Calculated properties

1. La₇Sn₂Sb₅ (I4/mmm, tetragonal): PBEsol mean linear thermal expansion at 300 K in the full quasi-harmonic approximation by PBEsol 9.7 10⁻⁶/K, share of the other modes' expansion at 300 K that stiffening modes cancel, by PBEsol 10 %, mismatch with 8 × 10⁻⁶/K of the mean linear thermal expansion from 300 to 1000 K by PBEsol 1.5 10⁻⁶/K
2. NaCaPdH4 (I4mm): r2SCAN calculated band gap 0.00 eV
3. LiAl(CN2)2 (Pbcn): r²SCAN+D4 static permittivity 9.7
4. L21 Ru₂MnGa: r2SCAN density 10.25 g/cm³, cohesive energy 5.00 eV/atom, states at Fermi level 0.433 per eV per atom